| crystal | system | functional | remark | mean Cl-Ti ICOHP for added Cl bonded to 2 Sr and 1 Ti [eV] | ⟨ICOBI⟩_Cl–Ti bond order for added Cl with 2 Sr and 1 Ti neighbours | mean ICOHP(Cl–Sr) for added Cl with 2 Sr and 1 Ti neighbours [eV] | mean chlorine–strontium bond order ICOBI for newly added chlorine bonded to 2 strontium and 1 titanium |
|---|---|---|---|---|---|---|---|
| TiO₂-terminated (001) face of tetragonal SrTiO₃, bare to begin with, after each of 5.0 O per nm² is replaced by 2 Cl | 1.21 nm^2 surface supercell | r2SCAN+rVV10 | a rebuilt layer, which a real surface needn't reach; from a provisional projection | -2.88 | 0.49 | -0.85 | 0.11 |